DFT results

Y3GaSe2 in Immm, orthorhombic / MACE-MPA-0 (machine-learned potential) / lowest optical phonon at the zone centre (negative if imaginary) 84.42 cm⁻¹
SrMnNiGe2 in I-4m2, tetragonal / r2SCAN / lowest optical phonon at the zone centre (negative if imaginary) 81.18 cm⁻¹
Sc3AgAl3Ge2 in P-62m, hexagonal / PET-OMat-S (machine-learned potential) / lowest optical phonon at the zone centre (negative if imaginary) 94.00 cm⁻¹
Ba2Pd6SiAs in R-3m, rhombohedral / PBEsol / lowest optical phonon at the zone centre (negative if imaginary) 47.22 cm⁻¹
Ti3GeC in Cmcm, orthorhombic / SevenNet-l3i5 (machine-learned potential) / lowest optical phonon at the zone centre (negative if imaginary) 126.0 cm⁻¹
Zr4CrZn3 in P4/mmm, tetragonal / r2SCAN / lowest optical phonon at the zone centre (negative if imaginary) 56.55 cm⁻¹
KScTi2O6 in C2/c, monoclinic / MACE-MPA-0 (machine-learned potential) / lowest optical phonon at the zone centre (negative if imaginary) 33.21 cm⁻¹
BaPdGe in P213, cubic / PBEsol / lowest optical phonon at the zone centre (negative if imaginary) 51.95 cm⁻¹
Ni2AgIn in P-3m1, trigonal / PBEsol / lowest optical phonon at the zone centre (negative if imaginary) -33.26 cm⁻¹
Sn5S6Se4 in C2/m, monoclinic / rVV10 / lowest optical phonon at the zone centre (negative if imaginary) 34.37 cm⁻¹
CuSnSb2 in I-42d / PBEsol / lowest optical phonon at the zone centre (negative if imaginary) 45.66 cm⁻¹
Zr2Pd3NiAl2 in P3m1, trigonal / EAM (force field) / lowest optical phonon at the zone centre (negative if imaginary) 69.94 cm⁻¹
PtNb2Te6 in C2/m / rVV10 / lowest optical phonon at the zone centre (negative if imaginary) 38.79 cm⁻¹
Ti2Nb2C3 in C2/m / PBEsol / lowest optical phonon at the zone centre (negative if imaginary) 192.3 cm⁻¹
CuPtSb in Cmce, orthorhombic / PBEsol / lowest optical phonon at the zone centre (negative if imaginary) 60.67 cm⁻¹
SrV3O8 in C2/m, monoclinic / PBEsol / lowest optical phonon at the zone centre (negative if imaginary) 38.40 cm⁻¹